First-principles data

PBEsol on HSE06 geometries predicts that the Ti_Al–Li_Al pair in wurtzite aluminium nitride (charge 0, spin 1/2, about Cs symmetry, nucleus: N with 3 Al at 1.89 Å and 1 Li at 2.34 Å, with the most spin) has an isotropic part of the nitrogen-14 hyperfine tensor of 13.5 MHz, a nitrogen-14 anisotropic hyperfine parameter (A∥ − a)/2 of 25.3 MHz, a CQ(¹⁴N) of 3.87 MHz and a spin-up minus spin-down electron count in the atom's Voronoi cell of 0.546 electrons.